According to BEEF-vdW, neutral antisite Ru on the Hf sublattice (site 2 of 3) in intermetallic Hf5ZrRu6 in Cmmm (periodic cell with 36 atoms) has a density of states within about 0.4 eV of the Fermi level of 0.445 states/eV per atom.

At the r2SCAN+SOC level, Ag substituting for Ru (next to 6 Cu and 6 Ru) in intermetallic Ru2Ni2Cu3 in R3m (doped with 25% silver) shows a density of states within about 0.4 eV of the Fermi level of 0.903 states/eV per atom.

At the SCAN+rVV10 level, intermetallic SrCa2Zn2 in Cmmm shows a density of states within about 0.2 eV of the Fermi level of 0.782 states/eV per atom.

At the DFT-PBEsol level, In substituting for Cr in francium chromium selenide Fr2CrSe2 in Ibam (substitution level 1/6) shows a substitution energy of -0.7 eV.

According to DFT-HSE06, W2Fe3P in P63/mmc has a net magnetic moment of 1.4 μB per atom.

According to DFT-HSE06, a neutral missing Al atom (2-fold site) in intermetallic CoAl3 in P42/mnm (periodic cell with 32 atoms) has a density of states within about 0.4 eV of the Fermi level of 0.243 states/eV per atom.

At the r2SCAN+rVV10 level, a (110)-oriented surface of cesium thallium manganese chloride Cs2TlMnCl6 in Fm-3m (t_film = 11.2 Å) shows a calculated band gap of 0.0 eV.

At the TM level, CdAl4As4Se in Cm shows an onset of strong absorption (10 per μm) of 2.778 eV, a reflectance at 589 nm of 30.47 %, a refractive index at 589 nm of 3.464, an extinction coefficient at 589 nm of 0.018, a refractive index at 193 nm of 1.392 and an extinction coefficient at 193 nm of 2.515.

According to v2-sregTM, Mg3MoN3 in Cmcm has a density of states within about 0.4 eV of the Fermi level of 0.142 states/eV per atom.

At the DFT-PBEsol level, intermetallic Mn6Cu5AuGa6 in P-62m (dopants on mutually distant sites) shows a lattice constant a of 7.169 Å, a lattice constant c of 10.60 Å and a shortest distance between the two Au atoms of 5.298 Å.

At the DFT-r2SCAN level, intermetallic Fe4Ni3Pt3Cu2 in I4/mmm (remark: doubtful: it includes the strain energy of another functional's geometry) shows an energy of mixing from Fe2Ni3Cu and Fe2Pt3Cu in the P4/mmm structure of -17.72 meV/atom.

At the r2SCAN+SOC level, Hf substituting for Sc in MgSc2Al9 in P4/mmm (1 in 8) shows a substitution energy of 0.2 eV.

According to GAM, Sb substituting for Ge (3-fold site) in calcium silver germanide Ca3Ag2Ge4 in C2/m (substitution level 1/12) has a density of states within about 0.4 eV of the Fermi level of 0.379 states/eV per atom.

According to r2SCAN+SOC, MnP-type PdGe in Pnma (remark: doubtful: it includes the strain energy of another functional's geometry) has a formation energy of -0.4 eV per atom.

At the DFT-HSE06 level, intermetallic Zr3Sn in Pm-3m (remark: doubtful: it includes the strain energy of another functional's geometry) shows a formation energy of -0.4 eV per atom.

According to r2SCAN+rVV10, Mo substituting for Zr in Hf2ZrS2Se4 in P3m1 (substitution level 1/4) has a lattice constant a of 3.690 Å, a lattice constant c of 18.28 Å, a mean distance from the doped site to its 6 nearest neighbours of 2.536 Å and a change in volume per atom of -1.925 %.

At the DFT-PBEsol level, a (10-10)-oriented surface of intermetallic CoIn6Bi2 in P-62m (t_film = 13.8 Å) shows a density of states within about 0.2 eV of the Fermi level of 0.581 states/eV per atom.

At the MGGAC level, a (100)-oriented surface of Mg2SnSiAs4 in I-4 (t_film = 15.0 Å) shows an ionization potential of 5.3 eV.

At the r2SCAN-L level, intermetallic Ru3Ir in Pmmn shows a volume of 14 Å³ per atom.

At the DFT-HSE06 level, a (11-20)-oriented surface of rubidium scandium mercury bromide RbScHgBr6 in P312 (t_film = 10.6 Å) shows an ionization potential of 7.7 eV.

According to PET-OMat-S (machine-learned potential), Ga substituting for Al (site 1 of 3) in Ca2Pt3CuAl4 in C222 (1 in 12) has a substitution energy of 0.4 eV.

According to PBEsol+DMFT, a (111) film of hafnium silicide Hf3Si (thickness ~7 Å, Ti replacing the outermost Hf atoms) has a largest lasting moment of a d shell in the paramagnet of 0.415 μB, a largest instantaneous moment of a d shell of 1.706 μB and a mass enhancement of the quasiparticles of 1.300.

At the r2SCAN+D3(BJ)-ATM level, Ag substituting for Si in wurtzite-derived BeSiN2 (substitution level 1/8) (remark: doubtful: it includes the strain energy of another functional's geometry) shows a substitution energy of 10.2 eV.

At the SevenNet-l3i5 (machine-learned potential) level, intermetallic BaLaAu4 in I-4m2 (remark: without LO-TO splitting) shows a highest zone-center phonon frequency of 146 cm⁻¹.